DFT results

formula; space group; case; method; remark; result
Al2B3As3Sb2; Imm2, no. 44; (010) face, 3.7 Å film; hybrid DFT (HSE06); -; calculated bandgap energy 0.00 eV
AgBiSTe; P4/nmm, no. 129; (100) face, 7.0 Å film; DFT (r2SCAN); -; calculated bandgap energy 0.00 eV
Ti2PdN; R-3m, no. 166; (11-20) face, 7.3 Å film; hybrid DFT (HSE06); doubtful: it includes the strain energy of another functional's geometry; E_surf 2.12 J/m²
MgCdS2; P3m1; neutral Mg interstitial, 32-atom cell; hybrid DFT (HSE06); -; "calculated widest gap in the density of states around EF 1.610 eV; calculated occupied-unoccupied gap 1.307 eV"
Sc3S2; R-3c, no. 167; (0001) face, 5.8 Å film; mBEEF; -; vacuum work function 4.42 eV
Ba2CuSi3; Fmmm, no. 69; -; DFT (PBEsol); -; formation enthalpy -0.47 eV atom⁻¹
ordered Cd0.4Zn0.6O; Imm2, no. 44; Cd-site Ga (GaCd), 1 in 6; hybrid DFT (HSE06); doubtful: it includes the strain energy of another functional's geometry; ΔE_sub -1.55 eV
Sc6FeSe2; P-62m; -; DFT (r2SCAN); -; density of states within about 0.2 eV of the Fermi energy 1.009 states/eV per atom
CrSCl; P3m1, no. 156; freestanding sheet, 1 layer; r2SCAN+rVV10; doubtful; electron affinity (EA) 4.87 eV
TaIrAl; P-62m, no. 189; neutral Ta-on-Al antisite (TaAl), 27-atom cell; hybrid DFT (HSE06); -; density of states within about 0.4 eV of the Fermi energy 0.333 states/eV per atom
YAgS2; P212121; -; hybrid DFT (HSE06); -; formation enthalpy -1.55 eV atom⁻¹
Nb6MoCr; I4/mmm; (100) surface, 6.8 Å film; hybrid DFT (HSE06); doubtful: the cells may be in different spin or electronic states, so their differences needn't come from the stated change; density of states within about 0.2 eV of the Fermi energy 0.641 states/eV per atom